DFT results

reaction Ru(Me-amd)2* → Ru(Me-amd)* + Me-amd* on Ru(0001), Me-amd: N,N'-dimethylacetamidinate by harmonic transition-state theory on r2SCAN+rVV10//rev-vdW-DF2 (remark: the same calculation in rev-vdW-DF2 missed its lab check on barriers) → log10(k_f/s⁻¹) at 200 °C 8.1, log10(k_f/s⁻¹) at 300 °C 9.7, log10(k_f/s⁻¹) at 400 °C 10.8, 300 °C reverse rate constant per site at unit coverages, log10(k/s⁻¹) 7.8
MoO2(CH3)Cl* fragmentation step giving MoO2Cl* + CH3* on an Mo(321) slab by harmonic transition-state theory on optB88-vdW//rev-vdW-DF2 (remark: the same calculation in rev-vdW-DF2 missed its lab check on barriers; the barrier may be too low, as DFT didn't follow the whole path) → log10(k_f/s⁻¹) at 200 °C 10.2, log10(k_f/s⁻¹) at 300 °C 10.6, log10(k_f/s⁻¹) at 400 °C 10.9, 300 °C reverse rate constant per site at unit coverages, log10(k/s⁻¹) 4.4
CH3* + O* → CH2* + OH* on Ir(211) by harmonic transition-state theory on optB88-vdW//rev-vdW-DF2 (remark: the same calculation in rev-vdW-DF2 missed its lab check on barriers) → log10 of the forward rate constant in site⁻¹ s⁻¹ at 200 °C and unit coverages -1.9, log10 of the forward rate constant in site⁻¹ s⁻¹ at 300 °C and unit coverages 0.8, log10 of the forward rate constant in site⁻¹ s⁻¹ at 400 °C and unit coverages 2.7, 300 °C reverse rate constant per site at unit coverages, log10(k/s⁻¹) -0.4
CH3C(CH2)OH(ads) → CH3C(CH)OH(ads) + H(ads) on the Rh(211) surface by harmonic transition-state theory on RPBE//rev-vdW-DF2 → log10(k_f/s⁻¹) at 200 °C 10.8, log10(k_f/s⁻¹) at 300 °C 11.2, log10(k_f/s⁻¹) at 400 °C 11.6, 300 °C reverse rate constant per site at unit coverages, log10(k/s⁻¹) 8.2, log10 γ at 300 °C, γ = reaction probability per gas-surface collision -0.7
reaction Mo((CH3)3CN)* → Mo(CH3C(CH2)(CH3)N)* + H* on Si-terminated hexagonal MoSi2(10-11) by harmonic transition-state theory on optB88-vdW//rev-vdW-DF2 (remark: the same calculation in rev-vdW-DF2 missed its lab check on barriers) → log10(k_f/s⁻¹) at 200 °C -5.2, log10(k_f/s⁻¹) at 300 °C -2.2, log10(k_f/s⁻¹) at 400 °C -0.1, 300 °C reverse rate constant per site at unit coverages, log10(k/s⁻¹) -3.1